{"formula": "HfNiGe", "sg": "Pnma", "xc": "DFT (r2SCAN)", "elongation of the equilibrium shape": 1.01, "flatness of the equilibrium shape": 1.07, "share of the equilibrium shape on its main form of face [%]": 24, "mean surface energy of the equilibrium shape [J/m²]": 2.01, "formation energy of a 5 nm particle [eV per atom]": -0.525, "sphericity of the equilibrium shape": 0.95}
{"formula": "ludwigite-type Ni2AlO2(BO3)", "xc": "r2SCAN+U", "formation energy [eV/atom]": -2.27}
{"formula": "Ni2Mn3O8", "sg": "P63mc", "xc": "r2SCAN+U", "formation energy [eV/atom]": -1.64}
{"formula": "TaW2B4", "sg": "Immm", "xc": "DFT (PBEsol)", "shear modulus [GPa]": 217, "Young's modulus [GPa]": 538}
{"formula": "K2P", "sg": "R-3m", "xc": "r2SCAN+rVV10", "formation energy [eV/atom]": -0.41}
{"formula": "Ag8Mg3Ga4NbF28", "sg": "P1", "xc": "DFT (r2SCAN)", "volume [Å³/atom]": 13.1}
{"formula": "BiSb2Te3", "sg": "P-3m1", "xc": "r2SCAN+D4", "elongation of the equilibrium shape": 1, "flatness of the equilibrium shape": 3.01, "share of the equilibrium shape on its main form of face [%]": 59, "mean surface energy of the equilibrium shape [J/m²]": 0.25, "formation energy of a 5 nm particle [eV per atom]": -0.074, "sphericity of the equilibrium shape": 0.74}
{"formula": "LuTa3O9", "sg": "P2_1/m", "xc": "DFT (r2SCAN)", "density [g/cm³]": 9.57, "energy above competing phases [meV/atom]": 5, "cohesive energy [eV/atom]": 7.42}